Simulation summary

| crystal | symmetry | method | result |
|---|---|---|---|
| InSc2Na3O6 | C2/m, no. 12 | r²SCAN | formation energy relative to the convex hull 20 meV atom⁻¹; crystal binding energy relative to isolated atoms 5.24 eV atom⁻¹; density 4.30 g/cm³ |
| TiYbSbO6 | P312, no. 149 | r²SCAN | electron effective mass in the ab plane 22 m0; effective mass of electrons along the crystallographic c axis 12 m0 |